Within DD-PBE0 on HSE06 geometries, the Si–Si complex (Si(Hf)–Si(Hf)) in ferroelectric orthorhombic hafnia (charge +1, spin 1/2, about C1 symmetry, nucleus: O with 1 Si at 1.81 Å and 2 Hf at 2.32 to 2.65 Å, with the most spin) (remark: a lower, rearranged state exists; the electron may be partly the host's own) is found to have an isotropic hyperfine parameter a for ¹⁷O of -46.4 MHz, an anisotropic ¹⁷O hyperfine coupling constant b (A∥ = a + 2b) of -112 MHz, an oxygen-17 quadrupole coupling constant (QCC) of -10.2 MHz and a spin-up minus spin-down electron count in the atom's Voronoi cell of 0.705 electrons.